LAK on r2SCAN geometries predicts that GaAs (F-43m) with P on 1.56% of the As sites (3.4×10²⁰ cm⁻³) (periodic array of neutral dopants, at the undoped r2SCAN lattice, no spin-orbit coupling) (remark: not checked against measurements) has an energy of the conduction valley at L relative to the band edge (undoped host) of 0.271 eV and a change on doping in the energy of the conduction valley at L relative to the band edge of -0.002 eV.
RPBE//rev-vdW-DF2 predicts that CH3CH2OH* on N(CH3)2-precovered Mo(110), 4.5 N(CH3)2 nm⁻² (1.12 nm² cell) (remark: the same calculation in rev-vdW-DF2 missed its lab check on clean surfaces; the layer rearranges into a higher form than its reference, and a lower one may exist; it binds differently on the clean surface) has a change in adsorption energy from the clean surface (positive if weaker) of 0.66 eV.
r2SCAN+rVV10 predicts that a free-standing (101) film of 8 cation layers cut from tetragonal (P42/nmc) HfO2 (indexed on a 3.6 × 3.6 × 5.2 Å cell, with 4 H2O taken up on each face per 45 Å² cell) (remark: not checked against measurements; it may have no barrier to the lower form; only metastable) has a mean bond length in cation layer 1 (counted from the surface, mean of both faces) of 2.117 Å, a mean bond length in cation layer 2 (counted from the surface, mean of both faces) of 2.140 Å, a mean bond length in cation layer 3 (counted from the surface, mean of both faces) of 2.141 Å and a mean bond length in cation layer 4 (counted from the surface, mean of both faces) of 2.142 Å.
r2SCAN+rVV10 gives a Pca2_1 Hf0.5Zr0.5O2(111) ferroelectric capacitor with Ir(111) electrodes under short-circuit boundary conditions (6 cation planes thick, ordered alloy, fcc Ir strained to fit the film, abrupt single-domain model, polarization counted from cubic fluorite, with 1 O added for each outermost cation at its top interface, polarized toward the top interface, planes counted from the interface that the polarization points away from) (remark: not checked against measurements) a mean cation Bader charge in cation plane 1 of 2.61 e, a mean cation Bader charge in cation plane 2 of 2.67 e, a mean cation Bader charge in cation plane 3 of 2.67 e, a mean cation Bader charge in cation plane 4 of 2.67 e, a mean cation Bader charge in cation plane 5 of 2.67 e and a mean cation Bader charge in cation plane 6 of 2.63 e.
rev-vdW-DF2 predicts that the band of the O-C stretch of CH2 bonded to C and O (mixed with the C-C stretch of CH3 bonded to C; one mode per cell) at the reacting site after the step O-H* + SiMe3(OEt) → O-SiMe2(OEt)* + CH4 on (101) surface of α-cristobalite SiO2 with 4.9 Q³ silanols/nm² (1.6 nm² cell) (remark: the product may have lower forms) has a mean length of the stretching bonds of 1.456 Å.
r2SCAN on HSE06 geometries predicts that a nearest-neighbor Hf(Zr)–Si(Zr) pair in monoclinic zirconium dioxide (P21/c) (charge -1, spin 1/2, about C1 symmetry, nucleus: Si with 3 O at 1.66 to 1.69 Å, part of the defect and with the most spin) has a net spin on the atom (in its Voronoi cell) of 0.612 electrons.
ωB97M-V/SMD//B3LYP-D4 gives the aqueous-phase oxidation of the silicon–germanium bond in Si(GeH3)2(OH)-GeH3 (a model cluster for SiGe) using H2O2 as the oxidant along with HF (3 further explicit waters, etchant at 1 mol/L, its parts already together, multistep oxidation) (remark: this method missed its lab check; the change with temperature is unreliable; a structure keeps a stray imaginary mode; ωB97M-V's barriers for Ge and SiGe are far above those from measured etch rates) a Gibbs energy barrier at 80 °C (largest rise from the reactants or any minimum reached first) of 103.0 kJ/mol and a log10 of the Eyring rate per bond in s⁻¹ (80 °C, 1 mol/L of preassociated etchant) of -2.4.
transition-state theory on rev-vdW-DF2//r2SCAN+rVV10 gives the reaction B-N-H* + AlMe3 → B-N-AlMe2* + CH4 (next cycle's ligand exchange; following N-H* + BCl3 → N-BCl2* + HCl and then N-BCl2* + NH3 → N-BCl(NH2)* + HCl and then N-BCl(NH2)* + NH3 → N-B(NH2)2* + HCl; the grafted B is bonded to one NH of the surface) on β-Si3N4(0001) with 6.0 NH2 and 6.0 NH per nm² (1.50 nm² cell) (remark: r2SCAN+rVV10 missed its lab check on barriers) a log10 of the rate constant of crossing the barrier in s⁻¹ (from the adsorbed state, 400 °C) of 5.0.
r2SCAN with semicore states gives a Zn atom (bonded to 5 O at 1.94 to 2.22 Å) in a-InGaZnO (In:Ga:Zn = 1:3:6) (defect-free, quenched sample 7) (remark: such values missed their lab check; a learned potential made the glass) a quadrupole coupling C_Q of ⁶⁷Zn of -17.5 MHz.
HISS gives a nearest-neighbor Ge(Al)–Va(O) pair in alpha-aluminum oxide (net spin 1 μB at charge -2 and 0 μB at charge -3) (remark: the same atoms are lower as another defect; this method missed its lab check) a transition level above valence band (-2/-3) of 7.75 eV and a transition level below conduction band (-2/-3) of 1.70 eV.
r2SCAN gives the Au(i) defect in zinc-blende gallium(III) arsenide (charge +1) a distance from Au to Ga (the 3 nearest Ga) of 2.55 Å, a stretching force constant between Au and Ga (the 3 nearest Ga) of 4.3 eV/Å², a distance from Au to As (the 3 nearest As) of 2.55 Å and a stretching force constant between Au and As (the 3 nearest As) of 5.1 eV/Å².
optB88-vdW//rev-vdW-DF2 gives the bond scission of adsorbed CH3CH2CHC that gives CH3CHCHC* and H* on iridium (100) (remark: not checked against measurements) a reaction energy (each species adsorbed separately) of -0.30 eV.
optB88-vdW//rev-vdW-DF2 predicts that cyclo[CH(CH3)CH2N(CH3)2SiHO]* → SiHN(CH2CH(CH3)(O))(CH3)2* over the (111)-oriented Ni surface (remark: not checked against measurements) has a reaction energy (each species adsorbed separately) of 0.86 eV.
r2SCAN gives a Zn atom (bonded to 4 O; 2.09 Å from the defect) at an O vacancy (charge 0; the missing O was bonded to 1 In, 1 Ga and 1 Zn; nearest metals Zn at 2.1 Å, In at 2.3 Å, Ga at 2.5 Å, Ga at 2.6 Å and Zn at 3.2 Å) in a-InGaZnO (In:Ga:Zn = 3:2:1) (remark: such values missed their lab check; a learned potential made the glass) a quadrupole coupling C_Q of ⁶⁷Zn of 31.4 MHz and a field-gradient asymmetry η of 0.39.
PBEsol on HSE06 geometries predicts that Al on Zr's site next to N on O's site in HfZrO4 (Pc) (polar orthorhombic phase, Hf and Zr in alternate (001) planes, charge -1, spin 1/2, on the O site with 1 Hf and 2 Zr at a mean 2.11 Å, about C1 symmetry, nucleus: O with 2 Hf at 2.12 to 2.27 Å and 2 Zr at 2.14 to 2.28 Å, 2.91 Å from the atom with the most spin) has an isotropic ¹⁷O hyperfine coupling a of -5.54 MHz, an axial ¹⁷O hyperfine coupling b (A∥ = a + 2b) of -3.41 MHz, a quadrupole coupling eQVzz/h of ¹⁷O of -0.93 MHz and a net spin on the atom (in its Voronoi cell) of 0.023 electrons.
r2SCAN+rVV10 gives a surface Si atom (bonded to N and 2 Si, and to C of the adsorbate; 1.5 Å below the adsorbate-free surface's top heavy atom) beside reacted C2H4 (inserted into a surface Si-Si bond) on (NH2 + H)/Si(100)-(2×1) (one pair per dimer, all NH2 on one side of the row) (coverage 0.85 per nm²) (remark: other products may be lower) a bond length Si-N of 1.74 Å, a shortest bond length Si-Si of 2.35 Å, a longest bond length Si-Si of 2.40 Å and a bond length Si-C (to the adsorbate) of 1.90 Å.